Within r2SCAN+rVV10 with HSE06 band edges, rock-salt MgO(100) covered by cubic ZrN(100) (remark: this method failed a lab check: a barrier's change between two metals on one substrate) is found to have an electron barrier of 1.73 eV and a hole barrier of 4.97 eV.
Within HSE06 with spin–orbit coupling, Cd0.3125Hg0.6875Te/Hg0.375Cd0.625Se0.25Te0.75 grown on CdTe(001) is found to have an electron barrier from the first layer into the second of 0.178 eV, a hole barrier from the first layer into the second of 0.189 eV, a calculated first layer's gap of 0.105 eV and a calculated second layer's gap of 0.472 eV.
Within r²SCAN, a (10-10) slab of BeCuLaSi2S7 (P31) is found to have a surface energy of 0.4 J/m2.
cubic SrO(100) on top of rhombohedral NiBr2(0001) was studied in r2SCAN+rVV10 with HSE06 band edges, where its valence offset (film less substrate) equals 1.17 eV and its conduction offset (film less substrate) equals 2.66 eV.
Ti6Ge2Si (P-62m) (partner: Cu(111)) was studied in r2SCAN+rVV10, where its work of adhesion to Cu(111) by r2SCAN+rVV10 equals 3.20 J/m².
Within GGA-PBEsol, the (112) surface of Mg2Pd5P2 (P4/mmm) is found to have a surface energy of 1.4 J/m2.
Within HSE06 with spin–orbit coupling, In0.125Ga0.875N/In0.25Al0.75N on GaN(0001) is found to have an electron barrier from the first layer into the second of 0.448 eV, a calculated first layer's gap of 2.75 eV and a calculated second layer's gap of 3.57 eV.
Within r2SCAN+rVV10, a 4H-CdBr2(0001) [4H polytype]/orthorhombic Sr2PdO3(001) junction is found to have a work of separation of 0.314 J/m², a shortest distance across of 3.37 Å and an interface dipole of 1.03 eV.
Within r2SCAN+rVV10, a cubic SrO(100)/rhombohedral LaAlO3(01-12) junction is found to have a shortest distance across of 2.36 Å.
Within r2SCAN+rVV10 with HSE06 band edges, I4/mmm In(101) on P4/nmm LaOCl(001) (remark: this method failed a lab check: a barrier's change between two metals on one substrate) is found to have an electron barrier of 1.43 eV and a hole barrier of 4.17 eV.
Within GGA-PBEsol, Th2NaB3N6 (C2/c) is found to have a volume of 12 Å³/atom.
Within r2SCAN+rVV10, a β-PbF2(110)/cubic InP(110) junction is found to have a work of separation of 0.830 J/m², a shortest distance across of 2.13 Å and an interface dipole of -0.931 eV.
Within r2SCAN+rVV10, a cubic VN(100)/hexagonal WB2(10-12) junction is found to have a work of separation of 2.87 J/m², a shortest distance across of 1.95 Å and a contact potential of -1.16 eV.
Within HSE06 with spin–orbit coupling, Ga0.1875In0.8125As/AlSb0.625As0.375 grown on In0.75Al0.25As(001) is found to have an electron barrier from the first layer into the second of 1.10 eV, a hole barrier from the first layer into the second of -0.0175 eV, a calculated first layer's gap of 0.406 eV and a calculated second layer's gap of 1.48 eV.
cubic Si(100) covered by cubic LaNi2(100), lattice match 2 was studied in r2SCAN+rVV10 with HSE06 band edges (remark: this method failed a lab check: a barrier's change between two metals on one substrate), where its electron barrier equals 0.436 eV and its hole barrier equals 0.680 eV.
Within r²SCAN, Os2Re2MoTi11B16 (Pmm2) is found to have an energy of formation of -1.0 eV/atom.
Within r2SCAN+rVV10, a cubic ZnS(110)/chalcopyrite CuBS2(101) junction is found to have a work of separation of 0.901 J/m², a shortest distance across of 2.16 Å and an interface dipole of 0.207 eV.
Within a dielectric-dependent hybrid with spin–orbit coupling, SrSnO3/BiIn0.75Sc0.25O3 grown on BiIn0.75Sc0.25O3(001) is found to have a hole barrier from the first layer into the second of -1.29 eV, a calculated first layer's gap of 4.14 eV and a calculated second layer's gap of 3.59 eV.
a cubic NaF(100)/rhombohedral BaSiF6(11-20) junction, lattice match 2 was studied in r2SCAN+rVV10, where its work of separation equals 0.423 J/m², its shortest distance across equals 2.22 Å and its interface dipole equals -0.990 eV.
Within r2SCAN+rVV10 with HSE06 band edges, monoclinic Y2MoO6(100) on top of tetragonal BaSrTi2O6(110) [perovskite (100)] is found to have a valence offset (film less substrate) of 0.154 eV and a conduction offset (film less substrate) of 0.180 eV.
Within r2SCAN+rVV10, P6/mmm MgB2(0001) on I41/amd MoB(001), fit 2 is found to have a work of separation of 4.83 J/m², a shortest distance across of 1.73 Å and a contact potential of 1.37 eV.
Within r²SCAN, ReW9 (P4/mmm) is found to have a net moment of 0.0 μB/atom.
trigonal SnS2(0001) on top of hexagonal MoTe2(0001) was studied in r2SCAN+rVV10 with HSE06 band edges, where its valence offset (film less substrate) equals -1.78 eV and its conduction offset (film less substrate) equals -0.704 eV.
Within r2SCAN+rVV10, an orthorhombic Sc2Te3(001)/tetragonal AlInAs2(100) [zincblende (110)] junction is found to have a work of separation of 1.08 J/m², a shortest distance across of 2.67 Å and an interface dipole of -0.265 eV.